Calculated properties

Compound, System, Functional, Remark, "Dissolution energy of bixbyite Y2O3 and H2O in the host, releasing monoclinic ZrO2 [eV per Y]"
"slab model of the orthorhombic Pca21 ZrO2 (001) surface (free-standing, 6 cation layers)", "c-axis polarization, (1×2) surface cell, passivated with 2 OH⁻ at the positive polar face and 2 H⁺ at the negative polar face, 1 Y on Zr sites plus 1 H interstitials in a 53 Å² cell, dopants in the top cation layer at the positive polar face", r2SCAN+rVV10, not checked against measurements; includes a lasting rearrangement of the host, -1.178